Simulation summary

compound & space group & theory & alloy formation enthalpy from the F-43m parent compounds NbPtCu4 and NbPtNi4 [meV per atom] \\
\hline
NbPtCuNi3 & R3m & r²SCAN & -2.036 \\
NbPtCu3Ni & R3m & r²SCAN & -6.223 \\